{"compound": "isolated Rh atom dissolved in a-SiOC (9% C, no H)", "system": "averaged over the lowest-energy site in each cell", "method": "r2SCAN", "remark": "not checked against measurements; the glass is a bond-switching model", "transition level above valence band (+2/+1) [eV]": 0.24, "transition level above valence band (+1/0) [eV]": 2.12, "transition level above valence band (0/-1) [eV]": 3.05}
{"compound": "Al7BN8", "space_group": "Cm", "system": "Re on Al's site, an ordered alloy, on the 4b site with 4 N neighbours at a mean 1.90 Å", "method": "r2SCAN with HSE06 band edges", "remark": "spin-orbit coupling matters here, and is left out; less sure for a partly filled d or f shell; the host's gap may be too narrow", "transition level above valence band (+2/+1) [eV]": 2.51, "transition level below conduction band (+2/+1) [eV]": 2.58, "transition level above valence band (+1/0) [eV]": 3.17, "transition level below conduction band (+1/0) [eV]": 1.92, "transition level above valence band (0/-1) [eV]": 3.50, "transition level below conduction band (0/-1) [eV]": 1.58}
{"compound": "ordered Hf0.5Zr0.5O2", "space_group": "Pc", "system": "vacant Hf site, net spin moment: 0 μB for charge 0, 1 μB for charge -1", "method": "DD-r2SCAN", "remark": "the same atoms are lower as another defect", "transition level above valence band (0/-1) [eV]": 1.76, "transition level below conduction band (0/-1) [eV]": 4.58}
{"compound": "quartz (SiO2)", "space_group": "P3221", "system": "Mg dopant on a Si site next to a Ge dopant on a Si site, most stable geometry for each charge state", "method": "r2SCAN", "remark": "its two charges lie on unlike sites or axes; not checked against measurements", "transition level above valence band (0/-1) [eV]": 0.98}
{"compound": "ordered Mg0.25Zn0.75Se", "space_group": "P-43m", "system": "O interstitial, chemically ordered alloy", "method": "DD-RSH-CAM", "remark": "a lower state may be missing; this method missed its lab check", "transition level above valence band (+1/0) [eV]": 0.47, "transition level below conduction band (+1/0) [eV]": 2.91, "transition level above valence band (0/-2) [eV]": 2.19, "transition level below conduction band (0/-2) [eV]": 1.18}
{"compound": "alpha-Al2O3", "space_group": "R-3c", "system": "W interstitial, total magnetic moment 1 μB for q = +3 and 2 μB for q = +2, metastable configuration at q = +3", "method": "DD-r2SCAN", "remark": "one charge is never the lowest (negative U); the same atoms are lower as another defect", "transition level above valence band (+3/+2) [eV]": 4.10, "transition level below conduction band (+3/+2) [eV]": 6.04}
{"compound": "Si-I", "system": "substitutional Zn dopant next to a substitutional Ge dopant, net spin moment: 2 μB for charge 0, 1 μB for charge -1", "method": "HSE06", "remark": "the spin is unsure", "transition level above valence band (0/-1) [eV]": 0.31, "transition level below conduction band (0/-1) [eV]": 0.83}
{"compound": "monoclinic ZrO2", "space_group": "P21/c", "system": "Sr on Zr's site, net spin 0 μB at charge 0 and 1 μB at charge -1, in a metastable form at charge 0", "method": "HISS", "remark": "one charge is never the lowest (negative U); this method missed its lab check", "transition level above valence band (0/-1) [eV]": 1.91, "transition level below conduction band (0/-1) [eV]": 4.23}